A Ga atom (bonded to 4 O at 1.84 to 1.88 Å) in amorphous InGaZnO4 of low density (5.53 g/cm³) (defect-free, quenched sample 4) was studied in r2SCAN with semicore states (remark: such values missed their lab check; a learned potential made the glass), where its C_Q (e²qQ/h) of ⁷¹Ga equals -14.6 MHz.